First-principles data

When a surface Hf atom (bonded to 4 O and 2 F, and to C of the adsorbate; 1.1 Å below the adsorbate-free surface's top heavy atom) beside intact adsorbed CO on fluorinated (001) surface of monoclinic HfO2 with a bridging F coverage of 7.6 nm⁻² (θ = 0.95 nm⁻²) is calculated with r2SCAN on r2SCAN+rVV10 geometries (remark: one of several forms of this termination; the surface is metastable, as it has a lower form), the ground-state Bader charge of Hf is 2.64 e and the Bader charge of Hf with the core hole (hole charge included) is 2.81 e.